DFT results

[DFT (r2SCAN)] amorphous InGaZnO_x (In/Ga/Zn molar ratio 10/1/1), In atom (with a share of the trapped electrons; neighbours O at 2.09, 2.19 and 2.26 Å; nearest metal Ga at 2.71 Å; 2.02 Å from the defect) at an O vacancy holding one H (charge -1; as H on metal; the missing O was bonded to 4 In; nearest metals In at 2.0 Å, In at 2.5 Å, In at 2.5 Å, Ga at 2.7 Å and In at 3.2 Å) (remark: a learned potential made the glass; it may ionize in a larger cell; metals trap two of the electrons, and in HSE06 such forms are almost never as stable as charge +1; includes a lasting rearrangement of the glass): number of s electrons gained within the atom's sphere on introducing the defect = 0.18
[DFT (r2SCAN)] low-density amorphous structure of InGaZnO4 at 5.24 grams per cubic centimetre, In atom (with a share of the trapped electrons; neighbours O at 2.10, 2.25, 2.26 and 2.30 Å; nearest metal In at 2.74 Å; 1.98 Å from the defect) at an O vacancy with one H 3.9 Å away (charge -1; as H on metal; the missing O was bonded to 2 In and 1 Ga; the metals nearest to the vacant site are In at 1.6 Å, In at 2.0 Å, In at 2.9 Å, In at 3.5 Å and Ga at 3.5 Å) (remark: a learned potential made the glass; metals trap two of the electrons, and in HSE06 such forms are almost never as stable as charge +1): number of s electrons gained within the atom's sphere on introducing the defect = 0.11
[DFT (r2SCAN)] amorphous InGaZnO_x (In/Ga/Zn molar ratio 3/2/1), Ga atom (with a share of the trapped electrons; neighbours O at 1.90, 1.92 and 2.12 Å; nearest metal Zn at 2.34 Å; 1.74 Å from the defect) at an O vacancy (charge 0; the missing O was bonded to 1 In, 1 Ga and 2 Zn; nearest metals Ga at 1.7 Å, Zn at 2.0 Å, In at 2.4 Å, Zn at 2.5 Å and Ga at 3.2 Å) (remark: a learned potential made the glass): number of s electrons gained within the atom's sphere on introducing the defect = 0.13